Simulation summary

- electron-impact dissociative attachment of TiCl₂(OH) gas forming TiCl(OH) and Cl⁻: ωB97M-V//ωB97X-D3(BJ) (remark: not checked against measurements) thermochemical threshold energy at 0 K 1.06 eV
- Ir(111) (clean surface), Si atom (in C3H9Si; bonded to 3 C, and to Ir of the surface) of the adsorbed product of the step SiHMe3 → SiMe3* + H*, coverage = 0.98/nm2: PBEsol ΔSCF on r²SCAN+rVV10 geometries (remark: not checked against measurements; the product may have lower forms) core-level Si 2p3/2 binding-energy shift (relative to Si bonded to H and 3 C in gaseous SiHMe3, after adding the adsorbate-free surface's work function) -1.46 eV
- gaseous WCl5(OH), name: pentachloro(hydroxo)tungsten: ωB97M-V without VV10//ωB97X-D3(BJ) dipole moment 2.04 D
- oxygen vacancy (V_O) close to the interface between amorphous HfO₂ and amorphous In₂O₃, 1.6 Å into the amorphous In2O3 from interface 2, total charge +1, reaction: H in the O vacancy → the vacancy + H on a nearby anion: HISS + transition-state theory with a kT/h prefactor (remark: one path at one site in one model; an end point may not be fully relaxed; the products have a lower arrangement; not checked against measurements) log10 of the zero-point-corrected reverse rate per second (at 125 °C) 8.7, log10 of the zero-point-corrected reverse rate per second (at 400 °C) 10.7
- the reaction cyclo[C(CH2CH3)CH2CH2CHCH]* → EtCpH* + H* on Si-terminated IrSi(011) (axes b < a < c), EtCpH: 1-ethylcyclopentadiene: rev-vdW-DF2 (remark: this method missed its lab check) activation barrier from the adsorbed reactant 1.09 eV
- the gas-phase reaction MoOF4 + Si(NH2)(OSiH3)3 → MoO(NH2)F3 + SiF(OSiH3)3, second reactant: a molecular model of an amino group on oxide; surface modeled: silicon oxynitride: PW6B95-D3(BJ)//ωB97X-D3(BJ) (remark: not checked against measurements) reaction enthalpy at 298 K -39.4 kJ/mol
- InGaZnO₄ (amorphous, low density, 5.53 g/cm³), O atom (bonded to 1 Ga and 2 Zn; 3.06 Å from the defect) at an O vacancy (charge 0; the missing O was bonded to 1 In, 1 Ga and 1 Zn; nearest metals Zn at 1.4 Å, Ga at 1.7 Å, In at 1.9 Å, Zn at 2.8 Å and Zn at 3.4 Å): HSE06 on r²SCAN geometries (remark: such values missed their lab check; a learned potential made the glass) quadrupole coupling C_Q of ¹⁷O 4.80 MHz
- theta-aluminium oxide, F(O)-V(O), lowest-energy structure taken separately for each charge: HSE06 (remark: the supercell may bias an open shell's anisotropy; a charge isn't stable at this strain; not checked against measurements) change in formation energy at +2% biaxial strain in the (001) plane (charge 0) 53 meV
- methylated amorphous SiO2 (a model of SiOCH), with 2.8 Si-CH3 and 1.4 OH per nm², H2 adsorbed on a full inhibitor layer of hexamethyldisilazane (bound by SiMe3(NHSiMe3) + H* → SiC3H9* + SiC3H11N; 0.7 per nm²), 1.45 nm² cell: HSE06-D3(BJ)//r²SCAN+rVV10 (remark: r2SCAN+rVV10 missed its lab check on layers' densities and losses; one patch of a glass that a learned potential made; the slab may have a lower form) molecular adsorption energy (negative if bound) -0.09 eV
- GaN (0001) growth surface, 2×2, with N adatoms and H surface coverage, neutral As atom on N's site, slab model with a 1.05 nm² lateral cell: r²SCAN+rVV10 Bader charge of the As atom (in an adatom's place) -0.39 e, Bader charge of the As atom (in the second atomic layer) -0.83 e, Bader charge of the As atom (in the fourth atomic layer) -1.00 e, Bader charge of the As atom (in the sixth atomic layer) -1.02 e
- the gas-phase dissociative electron attachment e⁻ + NbEtCl4 → NbEtCl3 + Cl⁻: PBE0-D3(BJ)//ωB97X-D3(BJ) (remark: not checked against measurements) thermochemical threshold energy at 0 K -0.35 eV
- CH3N(CH)CH3 adsorbed on Rh(111): rev-vdW-DF2 net Bader charge on the adsorbate -0.10 e, work function change on adsorption (one adsorbate per 1.01 nm²) -1.04 eV, highest harmonic wavenumber of the adsorbate 3028 cm-1
- ditantalum silicide (I4/mcm), tantalum antisite on the silicon site paired with silicon interstitial, energetically most favorable configuration among those sampled: RPBE + dilute-defect thermodynamics with r²SCAN vibrations (remark: not checked against measurements) log10 of the equilibrium concentration per lattice site at 400 °C (stoichiometric crystal) -48.1, log10 of the equilibrium concentration per lattice site at 400 °C (0.2 at.% excess Si) -52.7, log10 of the equilibrium concentration per lattice site at 400 °C (0.2 at.% excess Ta) -41.4
- (100) HfF₄, ligand transfer F* + HCl → Cl* + HF, which hands Cl to a top Hf atom (originally bonded to 6 F), periodic surface cell, 1.52 nm² in area: HSE06-D3(BJ)//r²SCAN+rVV10 (remark: r2SCAN+rVV10 missed its lab check on barriers) activation barrier (from the adsorbed state) 0.59 eV, transition-state energy (relative to the separated reactants) -0.01 eV, reverse barrier (from the adsorbed products) 0.23 eV, overall barrier (largest rise from any state to a later one, desorption included) 0.75 eV
- baddeleyite (zirconium oxide), Te(O), 4-coordinate O site, mean O–Zr bond length 2.21 Å, spin-only moments 0 μB (charge +6) and 1 μB (charge +5): r2SCAN (remark: it has rearranged away from the named sites; one charge is never the lowest (negative U); an unsure charge correction; such values missed their lab check) relaxation energy (charge +6, from the geometry of charge +5) 1.38 eV, relaxation energy (charge +5, from the geometry of charge +6) 2.02 eV
- loss of F⁺ from gas-phase SiOFBr⁺ leaving neutral SiOBr: ωB97M-V//ωB97X-D3(BJ) (remark: not checked against measurements) dissociation energy at 0 K 12.62 eV